uranium rhodium carbide U2RhC2 [I4/mmm] by LDA → E$_{form}$ -0.21 eV per atom
trigonal Ga$_3$PAsSb [P3m1] by PBEsol+D3(BJ) (remark: doubtful: it includes the strain energy of another functional's geometry) → E$_{form}$ -0.18 eV per atom
NbWAu8 [P4/m] by WC → D(E) averaged from about 0.2 eV below to about 0.2 eV above E$_F$ 0.992 states/eV per atom
tetragonal GaNi$_2$Fe [P4/mmm], at 7.5 GPa by PBEsol+SOC → D(E) averaged from about 0.2 eV below to about 0.2 eV above E$_F$ 0.886 states/eV per atom, max. atomic spin moment m$_s$ 2.331 μ_B, highest atom-resolved orbital moment m$_L$ in absolute value 0.081 μ_B
hexagonal VZrS$_2$Se$_2$ [P-6m2], keeping the MoVS$_2$Se$_2$ lattice by PBEsol → D(E) averaged from about 0.2 eV below to about 0.2 eV above E$_F$ 0.635 states/eV per atom, spin polarisation of the electronic states near the Fermi level -25.94 %, max. atomic spin moment m$_s$ 0.852 μ_B
tetragonal GaZn$_3$Ag$_4$Ca$_2$ [P-4m2] by MACE-MPA-0 (machine-learned potential) → bulk modulus K 49 GPa
Mg2Cd2S3Se [C2] by MN12-SX → theoretical E$_g$ 2.71 eV
cubic PbCo$_2$Nb [Fm-3m], keeping the NbCo$_2$Sn lattice by PBEsol → reflectance at 589 nm 55.12 %, refractive index n (λ = 589 nm) 4.631, extinction coefficient at 589 nm 3.093, refractive index n (λ = 193 nm) 1.844, extinction coefficient at 193 nm 2.482
orthorhombic Al$_7$CoTa$_2$Ti$_2$ [Imm2] by PET-OMat-S (machine-learned potential) → lowest Γ-point phonon frequency excluding acoustic modes (imaginary reported as negative) 86.43 cm-1
GePtO4 [I41md] by PBEsol (remark: doubtful) → static relative permittivity 13.5
hexagonal Mg$_3$PN$_3$ [P6$_3$/mmc], at 6 GPa by r2SCAN → cell volume per atom 12.3 Å³/atom
monoclinic C$_5$H$_5$FIN [P2$_1$/m] by rVV10 → cell volume per atom 13.4 Å³/atom
triclinic CH$_8$N$_4$O$_4$S [P-1] by rVV10 (remark: doubtful) → hole effective mass m$_h$* harmonically averaged over directions 6.021 m₀
orthorhombic Mo$_5$Ta$_3$ [Imm2], (100)-plane biaxial strain: +2% by r2SCAN → cell volume per atom 16.9 Å³/atom
trigonal Mo$_2$S$_2$SeTe [P3m1] by rev-vdW-DF2 → lowest Γ-point phonon frequency excluding acoustic modes (imaginary reported as negative) 28.16 cm-1
rhombohedral Sr$_2$SiGeH$_{12}$ [R-3m], (0001)-plane biaxial strain: -1.2% by r2SCAN → hole effective mass m$_h$* harmonically averaged over directions 0.784 m₀, ΔE vs. the undeformed cell 1.178 meV atom⁻¹, average in-plane stress (σ$_{xx}$ + σ$_{yy}$)/2 (tensile > 0) -1.296 GPa
PbFCl, 2D sheet by HSE06 → VBM depth below vacuum 8.05 eV
trigonal In$_6$TeSe$_2$S$_3$ [P3m1] by SCAN+rVV10 → onset energy of strong light absorption (abs. coeff. 10/μm) 2.689 eV, reflectance at 589 nm 26.24 %, refractive index n (λ = 589 nm) 3.091, extinction coefficient at 589 nm 0.157, refractive index n (λ = 193 nm) 1.515, extinction coefficient at 193 nm 1.805
orthorhombic copper(I) dicyanamide (CuC$_2$N$_3$) [Pnma], at 8 GPa by r2SCAN → cell volume per atom 10.5 Å³/atom
hexagonal GaMgLa [P6$_3$/mmc] by r2SCAN → D(E) averaged from about 0.2 eV below to about 0.2 eV above E$_F$ 0.564 states/eV per atom
tetragonal AlPt$_2$Ti [P4/mmm], (001)-plane biaxial strain: -2% by r2SCAN → cell volume per atom 14.5 Å³/atom
orthorhombic PtCu$_3$Ag$_3$ [Cmcm] by LDA (VWN) → theoretical E$_g$ 0.00 eV
AgAuSrO2 [C2/c] by MACE-MPA-0 (machine-learned potential) → lowest Γ-point phonon frequency excluding acoustic modes (imaginary reported as negative) 36.52 cm-1
orthorhombic Fe$_6$TiGe$_6$ [Immm], keeping the MnFe$_6$Ge$_6$ lattice by PBEsol → total magnetic moment per atom 0.63 μB per atom